Computed values

| Formula | Space group | System | Theory | Remark | Result |
|---|---|---|---|---|---|
| MgZnSi2O6 | C2/c | (110) surface, 12.9 Å film | r2SCAN | - | γ_surf 1.03 J m-2 |
| Hf2Zn3Ga | Pmm2 | - | PBEsol | - | electronic density of states near the Fermi level (within about 0.4 eV) 0.446 states/eV per atom |
| W2RuCuAl4 | Pmm2 | - | HISS | - | electronic density of states near the Fermi level (within about 0.4 eV) 0.321 states/eV per atom |
| In3NAsSb | Cm | - | AM05 | - | electronic density of states near the Fermi level (within about 0.4 eV) 0.191 states/eV per atom |
| Ta3WRu2 | Imma | - | PBEsol | - | cell volume per atom 15.8 Å³/atom |
| Ti2NbRh3 | P4/mmm | - | PBEsol | - | electronic density of states near the Fermi level (within about 0.4 eV) 0.951 states/eV per atom |
| Ti6In2N | P-3m1 | neutral indium-site vacancy, 27-atom supercell, elemental reference states | HSE06 | doubtful: it includes the strain energy of another functional's geometry | E_form 4.29 eV |
| La2Pd2Cu | Immm | - | r2SCAN | - | cell volume per atom 22.3 Å³/atom |
| La2PtNi4Sb3 | C222 | arsenic atom occupying an antimony lattice site (5-fold site), on 1 of 9 sublattice sites | SOGGA | - | electronic density of states near the Fermi level (within about 0.4 eV) 0.739 states/eV per atom |
| Ti3Ir2In3 | P-62m | (10-10) facet, 12.6 Å slab | r2SCAN | - | γ_surf 1.86 J m-2 |
| Au4In2Sb | P21/m | neutral indium-site vacancy (6-fold site), 28-atom supercell, elemental reference states | PET-MAD-S 1.6 (machine-learned potential) | - | E_form 0.92 eV |
| Ca4Cu | Cc | zinc atom occupying a copper lattice site, on 1 of 6 sublattice sites | r2SCAN+rVV10 | - | electronic density of states near the Fermi level (within about 0.4 eV) 0.875 states/eV per atom |